HSE run on LaInO (P4/nmm), neutral In on the La site (InLa), 24-atom cell, from the pure elements (remark: doubtful: it includes the strain energy of another functional's geometry) finished: E_f = 4.47 eV
AM05 run on Mn3O4 (I4_1/a), neutral Mn vacancy defect (VMn) (site 2 of 2), 28-atom cell, O-rich (remark: doubtful: it includes the strain energy of another functional's geometry) finished: E_f = -2.12 eV
mBEEF run on SnGe4Se3Te2 (P1), neutral Se on the Ge site (SeGe) (site 1 of 4), 30-atom cell, from the pure elements (remark: doubtful: it includes the strain energy of another functional's geometry) finished: E_f = 1.41 eV
MACE-MPA-0 (machine-learned potential) run on Ca2Cu4ZnGe3 (P-4m2), neutral Zn on the Ca site (ZnCa), 30-atom cell, from the pure elements (remark: doubtful) finished: E_f = 2.80 eV
HSE run on Hf2Ti2N3 (P-1), neutral N vacancy defect (VN) (next to 3 Hf and 3 Ti), 35-atom cell, from the pure elements (remark: doubtful: it includes the strain energy of another functional's geometry) finished: E_f = 3.65 eV
r²SCAN run on CaIn2PbBr6 (R3), neutral Ca on the In site (CaIn) (site 1 of 2), 30-atom cell, from the pure elements finished: E_f = -2.66 eV
MACE-MPA-0 (machine-learned potential) run on Hf3SnN2 (P63/mmc), neutral Sn vacancy, 36-atom cell, from the pure elements finished: E_f = 1.61 eV
r²SCAN+D3(BJ)-ATM run on Ba2SiS4 (P2_1/m), neutral Si vacancy defect (VSi), 28-atom cell, from the pure elements finished: E_f = 4.98 eV
PET-OMat-S (machine-learned potential) run on Ag2MnGeS4 (I-4), neutral Mn vacancy, 32-atom cell, from the pure elements finished: E_f = 2.12 eV
OFR2 run on Y6CoSn2 (P31m), neutral Y-on-Sn antisite, 27-atom cell, from the pure elements (remark: doubtful: it includes the strain energy of another functional's geometry) finished: E_f = 2.24 eV
HSE run on TiNbRu6 (P4/mmm), neutral Ru on the Nb site (RuNb), 32-atom cell, from the pure elements (remark: doubtful: it includes the strain energy of another functional's geometry) finished: E_f = 1.30 eV
r²SCAN run on In2Al3N5 (C2), neutral N vacancy defect (VN) (next to 2 Al), 30-atom cell, from the pure elements finished: E_f = 3.83 eV